- Ag$_3$CuAu$_2$Sn$_2$ in #38: PET-OMat-S (machine-learned potential) volume per atom 18.7 A^3/atom